Calculated properties

Crystal & Case & Functional & Result \\
\hline
gaseous YCl3(NHMe2)⁺ & doublet, in loosely held pieces, cation of: trichloro(dimethylamine)yttrium & ωB97X-D3(BJ) & shortest Y–Cl distance 2.391 Å; yttrium–nitrogen distance 4.003 Å \\
gaseous YCl3(OMe2)⁺ & doublet, cation of: trichloro(dimethyl ether)yttrium & ωB97X-D3(BJ) & shortest distance from the central yttrium atom to a ligand chlorine atom 2.393 Å; longest Y–Cl distance from the central atom to a ligand 2.542 Å; yttrium–oxygen distance 2.229 Å; smallest Cl–Y–Cl bond angle 62 degrees; largest ∠Cl–Y–Cl 129 degrees; minimum bond angle θ(Cl–Y–O) 109 degrees \\